[PBEsol] ZnO (space group P3m1), +1.2% biaxial strain in the (0001) plane: average electron effective mass = 0.12 m0; vs observed: unstrained ZnO (P63mc): electron mass 0.24 m_e (298 K)
[r2SCAN] Ga2AlB2As5 (space group Imm2): average electron effective mass = 0.35 m0